Calculated properties

Q: What does r2SCAN+rVV10 shifted to the HSE06 gap give for As2CsRbSn2 (P3m1, no. 156)?
A: The long-wavelength refractive index is 3.08, the optical permittivity ε_opt is 9.47, the refractive index n (λ = 589 nm) is 3.78, the double refraction at long wavelengths is 0.279, the double refraction for 589 nm light is 1.005 and the optical absorption edge at 1 μm⁻¹ (direct transitions only) is 0.88 eV.